Computed values

r2SCAN+U gives Y3MoO7 (space group C2221, No. 20) (remark: the magnetic order is undecided) a magnetic moment per atom of 0.09 μB/atom.
r2SCAN+rVV10 predicts that Cd4SiTe6 (space group Cc, No. 9) has a formation energy per atom of -0.39 eV atom⁻¹.